compound  system  method  remark  result
compacted SiO2 glass  one NH3 molecule  r²SCAN+rVV10  not checked against measurements; the glass is a bond-switching model; in some cells a lower path may be missing, or one of the path's saddles is unconfirmed, so the barrier may be too low  permeation energy barrier ΔE_perm (top of the easiest pathway through the glass, with the free gas as zero), median value for 5 cells 0.93 eV; permeation activation energy EP including zero-point energy (highest point of the easiest path across the glass, gas-phase reference, 5-cell median) 1.11 eV; median of ETS − E_min for diffusion over 5 cells (TS: highest point of the easiest path through the glass, min: lowest-energy site) 1.54 eV; diffusion barrier height ΔE‡ + ΔZPE (highest point of the easiest path through the glass minus the lowest site, median of 5 cells) 1.58 eV
porous OSG (SiCOH) with CH3/Si = 2/3 (Si27C18O45H54 cell)  one HCl molecule, single-cell bottleneck, center-to-nearest-atom distance 2.37 Å in the pristine glass, closest gas–glass approach 2.27 Å between H and H  rev-vdW-DF2 on r²SCAN+rVV10 geometries  not checked against measurements; the glass is a bond-switching model; a lower path may be missing  activation energy for permeation, from the gas phase to the top of the easiest path through the glass -0.25 eV; migration barrier from the lowest-energy site to the highest saddle point on the most favorable path through the glass 0.19 eV